Calculated properties

At the PBEsol level, an interstitial nitrogen atom at a ⟨100⟩-type edge dislocation in W [Im3̄m] (Burgers vector ⟨100⟩, line along ⟨011⟩, glide plane (011), one defect per 8.9 Å of line) shows a d_NN(N) at the dislocation core of 1.98 Å, a Löwdin Q(N), core site of -0.57 e, a separation between the most favourable binding site and the centre of the dislocation core of 1.8 Å and an excess Voronoi volume of its most stable site in the clean dislocation core of 14.2 %.